When the Co2Pt3(107) surface (space group I4/mmm) is calculated with r2SCAN, the surface energy is 1.9 J/m2.

When AgMg2ScS4 (space group I4/mmm) is calculated with HSE06, the calculated smallest direct gap is 2.16 eV.

We ran r2SCAN on Pb4Lu2O7 (space group Ima2) (without spin polarization) and found that its D_calc is 8.98 g/cm^3 and its cohesive energy of the solid is 5.27 eV per atom.

We ran r2SCAN on CaY2S3 (space group P63/mmc) and found that its formation energy per atom is -2.3 eV per atom.

When Mo2SeS3 (space group P3m1) is calculated with HSE06+D3, the formation energy per atom is -0.9 eV per atom.

When hexagonal Fe3Sn is calculated with r2SCAN, the D_calc is 8.39 g/cm^3, the ΔE vs. competing phases is 64 meV per atom, the cohesive energy of the solid is 4.25 eV per atom and the electronic density of states at the Fermi level N(E_F) is 0.56 per eV per atom.

We ran r2SCAN on TaNiGa (space group Pnma) and found that its D_calc is 12.20 g/cm^3, its ΔE vs. competing phases is 50 meV per atom, its cohesive energy of the solid is 5.50 eV per atom and its electronic density of states at the Fermi level N(E_F) is 0.17 per eV per atom.

We ran DD-r2SCANH on calcium scandium oxide (space group Pnma) and found that its DD-r²SCANH direct–fundamental gap difference E_g,dir − E_g is 0.00 eV.

When Cs2Hg2CdGeTe6 (space group C2/c) is calculated with r2SCAN+rVV10, the incompressibility is 22 GPa.

When Ni8Pd (space group I4/mmm) is calculated with phonons alone in PBEsol, with the spins held in order, at 300 K, the intrinsic (phonon-limited) resistivity ρ at 300 K is 2.09 μΩ·cm and the phonon-limited electron mean free path at 300 K is 63.1 nm.

When MgMn2F6 (space group R3) is calculated with r2SCAN+U, the incompressibility is 52 GPa.

When AgBiTi2O6 (space group R3) is calculated with optB86b-vdW, the D_calc is 7.08 g/cm^3 and the ΔE vs. competing phases is 54 meV per atom.

When La4Ga6O15 (space group Cm) is calculated with r2SCAN, the d_h is 8.6 pC/N, the max. piezoelectric shear coefficient d_shear is 16.9 pC/N and the max. thickness-shear k² is 4.7 %.

When MgBe2Sc2Ti2O10 (space group P2_1/c) (temperature: 300) is calculated with r2SCAN, the largest eigenvalue of κ_lat (r2SCAN, phonon BTE, T = 300 K) is 9.44 W/mK, the isotopically pure average lattice thermal conductivity at 300 K (r2SCAN, BTE) is 8.57 W/mK, the 4-phonon to total scattering rate ratio for heat-carrying modes (phonon BTE, r2SCAN, 300 K) is 3.6 %, the phonon mean free path at 50% cumulative lattice thermal conductivity at 300 K (BTE, r2SCAN) is 53.7 nm, the lattice thermal conductivity κ_a at 300 K from r2SCAN BTE calculations is 8.53 W/mK and the b-axis κ_l at T = 300 K obtained by solving the BTE with the r²SCAN functional is 9.44 W/mK.

When zincblende indium monophosphide (space group F-43m) is calculated with r2SCAN, the electron-phonon coupling strength calculated with r2SCAN at a hole concentration of 0.1 per atom is 0.24, the logarithmic average frequency of the Eliashberg function α²F(ω) from r2SCAN with 0.1 doped holes per atom is 13.8 meV, the r2SCAN superconducting transition temperature from anisotropic theory with 0.1 holes per atom is 0.0 K and the superconducting critical temperature T_c at a hole concentration of 0.1 per atom in r2SCAN is 0.0 K.

We ran r2SCAN on GdW2O6N (space group Pa-3) and found that its minimum optical vibrational frequency is 25 cm-1.

When the (110) surface of Dy2MgTa2WN6 (space group Cmcm) is calculated with r2SCAN, the surface energy is 2.3 J/m2.

We ran r2SCAN+rVV10 on GaSbTe (space group R-3m) and found that its incompressibility is 24 GPa.

When the (0001) surface of Ti3Fe4SiTe2 (space group P3m1) (no spin) is calculated with r2SCAN+rVV10 (remark: may be polar), the surface energy is 1.8 J/m2.

We ran a fit to the RPA's screening (on r2SCAN's bands) on LiCaCuSiS4 (space group I-4) and found that its reciprocal screening length is 1.27 Å⁻¹.

We ran r2SCAN on CuBe7B2 (space group P4mm) and found that its average volume per atom is 8 Å³/atom.

When KFeSiO4 (space group P2_1) is calculated with r2SCAN+U+rVV10, the piezoelectric coefficient e_33 along the direction of its maximum is 1.05 C m⁻², the largest d_33 over all crystal orientations is 11.5 pC/N, the max. piezoelectric shear coefficient d_shear is 17.1 pC/N, the d_h is 9.7 pC/N, the minimum principal strain per unit electric field along the polar axis is -6.2 pC/N and the max. clamped-film piezoelectric constant e31,f is 0.74 C m⁻².

We ran r2SCAN on Ti2InB2 (space group P-6m2) and found that its average volume per atom is 13 Å³/atom.

When LaSbS4 (space group Pc) is calculated with an independent-particle absorption spectrum (r2SCAN, shifted to HSE06's gap), the calculated absorption onset relative to the band gap is 0.66 eV.

When Nb4C3Br2 (space group P-3m1) (spin-orbit: if heavy) is calculated with isotropic Eliashberg theory in r2SCAN, the isotropic Eliashberg T_c is 5.2 K.

When LiZrCoSi (space group F-43m) is calculated with r2SCAN, the average volume per atom is 13 Å³/atom.

When Hf3TaN2 (space group P-3m1) is calculated with r2SCAN, the formation energy per atom is -1.3 eV per atom.

When the (10-14) surface of CrB2 (space group R-3m) is calculated with r2SCAN, the work function Φ is 4.8 eV. In experiments on CrB2 (P6/mmm), the work function is 3.36 eV (probably effective work function, thermionic emission).

We ran r2SCAN, from the Fermi surface on Ag5Te4 (space group Pmm2) and found that its average plasma frequency ω_p is 3.52 eV.

When the (100) surface of V2MoSi (space group P42/mmc) is calculated with r2SCAN, the surface energy is 2.9 J/m2.

When Ac3O4 (space group I-43d) is calculated with r2SCAN+rVV10, the formation energy per atom is -3.2 eV per atom.

We ran r2SCAN on the (110) surface of BeGeP2 (space group I-42d) and found that its valence band maximum below the vacuum level is 5.6 eV.